{"formula": "PdZrO₃", "sg": "P2₁/m, no. 11", "xc": "r²SCAN", "density [g/cc]": 5.75, "E_compound − E_competing phases [meV/atom]": 347, "atomisation energy per atom [eV per atom]": 5.79}
{"formula": "Pt3S2", "sg": "Pmmm", "xc": "r2SCAN+rVV10", "calculated energy gap [eV]": 0.00}
{"formula": "Hf₃BC₂", "sg": "Cmcm, no. 63", "xc": "revTPSS", "calculated energy gap [eV]": 0.00}
{"formula": "Pb₂HfO₄", "sg": "Pbam, no. 55", "xc": "r2SCAN+rVV10", "E_f [eV per atom]": -2.35}
{"formula": "MnSc2In2Al3O12", "sg": "P-6m2", "xc": "r²SCAN", "energy gain ΔE of the lowest spin order identified, collinear or noncollinear, vs. the candidate's own order [meV per magnetic atom]": 14.8, "energy gain of noncollinear order at fixed geometry [meV per magnetic atom]": 16.2, "∠(Si, Sj) for the closest spins that are neither parallel nor antiparallel [deg]": 120, "noncollinear stabilization energy relative to the most stable collinear configuration [meV per magnetic atom]": 14.8, "noncoplanar stabilization energy relative to the most stable coplanar or collinear spin configuration [meV per magnetic atom]": 0.0, "ΔE = E(FM) − E(lowest order, noncollinear included) [meV per magnetic atom]": 162}
{"formula": "Ca2Sc2O5", "sg": "Pnnm", "xc": "r²SCAN", "calculated energy gap [eV]": 3.99}
{"formula": "SrZnGa₂S₅", "sg": "Cm, no. 8", "xc": "r²SCAN", "magnetic moment per atom [μB/atom]": 0.00}
{"formula": "B2 RhGa", "sg": "Pm-3m", "xc": "r2SCAN+rVV10", "density [g/cc]": 10.69, "atomisation energy per atom [eV per atom]": 5.17, "DOS at EF [per eV per atom]": 0.293}
{"formula": "Ru₂VO₅", "sg": "P1, no. 1", "xc": "r2SCAN+U", "E_f [eV per atom]": -1.57}
{"formula": "ZrFe₂Ge₂ (001) surface", "sg": "I4/mmm, no. 139", "xc": "r²SCAN", "vacuum work function [eV]": 3.60}
{"formula": "Ca₂La₃RuPb₃", "sg": "P6₃/mcm, no. 193", "xc": "r²SCAN", "E_f [eV per atom]": -0.66}
{"formula": "Co2Pd2Zn9", "sg": "I-43m", "xc": "r²SCAN", "remark": "the magnetic order is undecided", "largest local moment [μB]": 1.96, "spontaneous magnetization [T]": 0.00, "abs(P(EF)) [%]": 0.00, "ferromagnetic stabilization energy relative to the lowest competing magnetic order [meV per magnetic atom]": -1}